IrAgSn4 (P4/mmm) by DFT (PBEsol) → energy of formation -0.14 eV per atom
LiSePS (Pm) by vdW-DF2 → energy of formation -0.68 eV per atom
Ca2ZnH3O3F3 (Cm) by SevenNet-0+D3(BJ) (machine-learned potential) → energy of formation -2.36 eV per atom
ZrPd2In (Fm-3m) by MS2 → energy of formation -0.76 eV per atom
In4P2NSb (P3m1, trigonal) by DFT (LDA) → energy of formation 0.01 eV per atom
Ag2ZnBr4 (I-4, tetragonal) by DFT (LDA) → energy of formation -0.74 eV per atom
Hf3Zr3AuSn (R3) by hybrid DFT (HSE06) → energy of formation -0.32 eV per atom
Nb3VSi2C2 (P3m1, trigonal) by optB88-vdW (remark: doubtful: it includes the strain energy of another functional's geometry) → energy of formation -0.53 eV per atom